DFT results

According to transition-state theory on r2SCAN+rVV10 with PBEsol's prefactor, a single adsorbed silver atom on (0001)-oriented titanium strained 3% in biaxial tension (remark: not checked against measurements; only a scale, as the barrier is under 3 kT) has a site-to-site jump frequency per path along the easiest direction at 25 °C of 1.8e+11 s⁻¹, a site-to-site jump frequency per path along the easiest direction at 100 °C of 2.7e+11 s⁻¹, a site-to-site jump frequency per path along the easiest direction at 250 °C of 4.5e+11 s⁻¹ and a site-to-site jump frequency per path along the easiest direction at 400 °C of 6e+11 s⁻¹.
At the transition-state theory on PBEsol level, a single W adatom on Ru(0001) with Cr in a quarter of its top layer (remark: not checked against measurements; the added element's arrangement is assumed) shows a site-to-site jump frequency per path along the easiest direction at 25 °C of 0.14 s⁻¹, a site-to-site jump frequency per path along the easiest direction at 100 °C of 66 s⁻¹, a site-to-site jump frequency per path along the easiest direction at 250 °C of 72000 s⁻¹ and a site-to-site jump frequency per path along the easiest direction at 400 °C of 3.4e+06 s⁻¹.
According to transition-state theory on RPBE with PBEsol's prefactor, a single Nb adatom on Zr(0001) (remark: the same calculation in r2SCAN+rVV10 missed its lab check on barriers; the slab's magnetism may be an artefact; only a scale, as the barrier is under 3 kT) has a site-to-site jump frequency per path along the easiest direction at 250 °C of 9.4e+10 s⁻¹ and a site-to-site jump frequency per path along the easiest direction at 400 °C of 1.6e+11 s⁻¹.
At the transition-state theory on RPBE with PBEsol's prefactor level, a single W adatom on Hf(0001) (remark: the same calculation in r2SCAN+rVV10 missed its lab check on barriers; the program warned about an electronic state; functionals disagree on its spin; the slab's magnetism may be an artefact) shows a site-to-site jump frequency per path along the easiest direction at 25 °C of 1.4e+10 s⁻¹ and a site-to-site jump frequency per path along the easiest direction at 100 °C of 3.7e+10 s⁻¹.
At the transition-state theory on r2SCAN+rVV10 level, a single Al adatom on Cu(100) under 1.5% of biaxial compression (remark: not checked against measurements) shows a site-to-site jump frequency per path along the easiest direction at 25 °C of 3000 s⁻¹, a site-to-site jump frequency per path along the easiest direction at 100 °C of 230000 s⁻¹, a site-to-site jump frequency per path along the easiest direction at 250 °C of 3.1e+07 s⁻¹ and a site-to-site jump frequency per path along the easiest direction at 400 °C of 4.8e+08 s⁻¹.
According to transition-state theory on r2SCAN+rVV10, an individual S atom on an uncovered TiC(100) substrate (remark: this method missed its lab check on barriers) has a site-to-site jump frequency per path along the easiest direction at 25 °C of 0.0082 s⁻¹, a site-to-site jump frequency per path along the easiest direction at 100 °C of 5.2 s⁻¹, a site-to-site jump frequency per path along the easiest direction at 250 °C of 7900 s⁻¹ and a site-to-site jump frequency per path along the easiest direction at 400 °C of 460000 s⁻¹.
At the transition-state theory on PBEsol with r2SCAN+rVV10's prefactor level, a single Ir adatom on 3%-biaxially-tensile-strained monolayer WS2 (remark: the same calculation in r2SCAN+rVV10 missed its lab check on barriers) shows a site-to-site jump frequency per path along the easiest direction at 25 °C of 9.8e-14 s⁻¹, a site-to-site jump frequency per path along the easiest direction at 100 °C of 1.6e-08 s⁻¹, a site-to-site jump frequency per path along the easiest direction at 250 °C of 0.015 s⁻¹ and a site-to-site jump frequency per path along the easiest direction at 400 °C of 29 s⁻¹.
At the transition-state theory on rev-vdW-DF2 with r2SCAN+rVV10's prefactor level, a single Sn adatom on clean α-Al2O3(0001) (remark: the same calculation in r2SCAN+rVV10 missed its lab check on barriers) shows a site-to-site jump frequency per path along the easiest direction at 25 °C of 2.9e+06 s⁻¹, a site-to-site jump frequency per path along the easiest direction at 100 °C of 4e+07 s⁻¹, a site-to-site jump frequency per path along the easiest direction at 250 °C of 8e+08 s⁻¹ and a site-to-site jump frequency per path along the easiest direction at 400 °C of 4.2e+09 s⁻¹.
According to transition-state theory on rev-vdW-DF2 with r2SCAN+rVV10's prefactor, an individual Na atom on an uncovered MgO(100) substrate (remark: the same calculation in r2SCAN+rVV10 missed its lab check on barriers) has a site-to-site jump frequency per path along the easiest direction at 25 °C of 5.7e+10 s⁻¹ and a site-to-site jump frequency per path along the easiest direction at 100 °C of 1.4e+11 s⁻¹.
According to transition-state theory on PBEsol with r2SCAN+rVV10's prefactor, a single Al adatom on Ag(111) under 1.5% of biaxial compression (remark: not checked against measurements; only a scale, as the barrier is under 3 kT) has a site-to-site jump frequency per path along the easiest direction at 25 °C of 1.5e+11 s⁻¹, a site-to-site jump frequency per path along the easiest direction at 100 °C of 2.7e+11 s⁻¹, a site-to-site jump frequency per path along the easiest direction at 250 °C of 5.1e+11 s⁻¹ and a site-to-site jump frequency per path along the easiest direction at 400 °C of 7.2e+11 s⁻¹.
At the transition-state theory on r2SCAN+rVV10 level, a single Au adatom on Ta(110) under 3% of biaxial compression (remark: not checked against measurements) shows a site-to-site jump frequency per path along the easiest direction at 25 °C of 68000 s⁻¹, a site-to-site jump frequency per path along the easiest direction at 100 °C of 1.8e+06 s⁻¹, a site-to-site jump frequency per path along the easiest direction at 250 °C of 7.8e+07 s⁻¹ and a site-to-site jump frequency per path along the easiest direction at 400 °C of 6.3e+08 s⁻¹.
According to transition-state theory on r2SCAN+rVV10, a single Pt adatom on 3%-biaxially-tensile-strained monolayer WSe2 (remark: this method missed its lab check on barriers) has a site-to-site jump frequency per path along the easiest direction at 25 °C of 0.29 s⁻¹, a site-to-site jump frequency per path along the easiest direction at 100 °C of 130 s⁻¹, a site-to-site jump frequency per path along the easiest direction at 250 °C of 130000 s⁻¹ and a site-to-site jump frequency per path along the easiest direction at 400 °C of 6.4e+06 s⁻¹.
At the transition-state theory on RPBE with r2SCAN+rVV10's prefactor level, a single Ge adatom on bare NiAl(110) (remark: the same calculation in r2SCAN+rVV10 missed its lab check on barriers) shows a site-to-site jump frequency per path along the easiest direction at 25 °C of 8.9e+06 s⁻¹, a site-to-site jump frequency per path along the easiest direction at 100 °C of 1.2e+08 s⁻¹, a site-to-site jump frequency per path along the easiest direction at 250 °C of 2.3e+09 s⁻¹ and a site-to-site jump frequency per path along the easiest direction at 400 °C of 1.2e+10 s⁻¹.
At the transition-state theory on PBEsol with r2SCAN+rVV10's prefactor level, one adsorbed Pd atom on an Zn(0001) substrate (remark: the same calculation in r2SCAN+rVV10 missed its lab check on barriers; only a scale, as the barrier is under 3 kT) shows a site-to-site jump frequency per path along the easiest direction at 25 °C of 3.2e+11 s⁻¹, a site-to-site jump frequency per path along the easiest direction at 100 °C of 4.6e+11 s⁻¹, a site-to-site jump frequency per path along the easiest direction at 250 °C of 7.2e+11 s⁻¹ and a site-to-site jump frequency per path along the easiest direction at 400 °C of 9.1e+11 s⁻¹.
At the transition-state theory on PBEsol level, one adsorbed Pt atom on an Rh(110) substrate (remark: the same calculation in r2SCAN+rVV10 missed its lab check on barriers) shows a site-to-site jump frequency per path along the easiest direction at 25 °C of 0.022 s⁻¹, a site-to-site jump frequency per path along the easiest direction at 100 °C of 13 s⁻¹, a site-to-site jump frequency per path along the easiest direction at 250 °C of 19000 s⁻¹ and a site-to-site jump frequency per path along the easiest direction at 400 °C of 1.1e+06 s⁻¹.
According to transition-state theory on r2SCAN+rVV10, a lone Rh adatom on an octahedrally coordinated (1T) SnS2 monolayer (remark: this method missed its lab check on barriers) has a site-to-site jump frequency per path along the easiest direction at 25 °C of 1.7e-16 s⁻¹, a site-to-site jump frequency per path along the easiest direction at 100 °C of 9.9e-11 s⁻¹, a site-to-site jump frequency per path along the easiest direction at 250 °C of 0.00036 s⁻¹ and a site-to-site jump frequency per path along the easiest direction at 400 °C of 1.6 s⁻¹.
According to transition-state theory on RPBE with PBEsol's prefactor, one adsorbed Pt atom on an Pd(100) substrate (remark: the same calculation in r2SCAN+rVV10 missed its lab check on barriers; the slab's magnetism may be an artefact) has a site-to-site jump frequency per path along the easiest direction at 25 °C of 0.00067 s⁻¹, a site-to-site jump frequency per path along the easiest direction at 100 °C of 0.88 s⁻¹, a site-to-site jump frequency per path along the easiest direction at 250 °C of 3200 s⁻¹ and a site-to-site jump frequency per path along the easiest direction at 400 °C of 300000 s⁻¹.
At the transition-state theory on HSE06//r2SCAN+rVV10 with r2SCAN+rVV10's prefactor level, Al_1 on monolayer MoSe2 (remark: the same calculation in r2SCAN+rVV10 missed its lab check on barriers) shows a site-to-site jump frequency per path along the easiest direction at 25 °C of 4e+08 s⁻¹, a site-to-site jump frequency per path along the easiest direction at 100 °C of 2.8e+09 s⁻¹, a site-to-site jump frequency per path along the easiest direction at 250 °C of 2.6e+10 s⁻¹ and a site-to-site jump frequency per path along the easiest direction at 400 °C of 8.8e+10 s⁻¹.
At the transition-state theory on RPBE with r2SCAN+rVV10's prefactor level, a single Al atom adsorbed on Ir(111) at a biaxial strain of −1.5% (remark: not checked against measurements) shows a site-to-site jump frequency per path along the easiest direction at 25 °C of 3.2e+09 s⁻¹, a site-to-site jump frequency per path along the easiest direction at 100 °C of 1.4e+10 s⁻¹, a site-to-site jump frequency per path along the easiest direction at 250 °C of 7.1e+10 s⁻¹ and a site-to-site jump frequency per path along the easiest direction at 400 °C of 1.8e+11 s⁻¹.
According to transition-state theory on PBEsol with r2SCAN+rVV10's prefactor, Y_1 on monolayer MoTe2 (remark: the same calculation in r2SCAN+rVV10 missed its lab check on barriers; a closer site of lower spin may have been missed) has a site-to-site jump frequency per path along the easiest direction at 25 °C of 12000 s⁻¹, a site-to-site jump frequency per path along the easiest direction at 100 °C of 580000 s⁻¹, a site-to-site jump frequency per path along the easiest direction at 250 °C of 4.6e+07 s⁻¹ and a site-to-site jump frequency per path along the easiest direction at 400 °C of 5.3e+08 s⁻¹.
According to transition-state theory on r2SCAN+rVV10, one adsorbed C atom on an Au(111) substrate (remark: this method missed its lab check on barriers) has a site-to-site jump frequency per path along the easiest direction at 25 °C of 8900 s⁻¹, a site-to-site jump frequency per path along the easiest direction at 100 °C of 600000 s⁻¹, a site-to-site jump frequency per path along the easiest direction at 250 °C of 7.5e+07 s⁻¹ and a site-to-site jump frequency per path along the easiest direction at 400 °C of 1.1e+09 s⁻¹.
At the transition-state theory on RPBE with r2SCAN+rVV10's prefactor level, a single Co atom adsorbed on Pt(111) at a biaxial strain of −1.5% (remark: not checked against measurements; only a scale, as the barrier is under 3 kT) shows a site-to-site jump frequency per path along the easiest direction at 400 °C of 1.1e+11 s⁻¹.
At the transition-state theory on r2SCAN+rVV10 with RPBE's prefactor level, a single adsorbed platinum atom on (0001)-oriented cobalt strained 1.5% in biaxial tension (remark: not checked against measurements) shows a site-to-site jump frequency per path along the easiest direction at 25 °C of 4e+10 s⁻¹.
According to transition-state theory on r2SCAN+rVV10, an adsorbed Cr monomer on fully F-capped Si(111) (one F per topmost Si) (remark: this method missed its lab check on barriers; an idealized termination) has a site-to-site jump frequency per path along the easiest direction at 25 °C of 2.7e+10 s⁻¹ and a site-to-site jump frequency per path along the easiest direction at 100 °C of 7.3e+10 s⁻¹.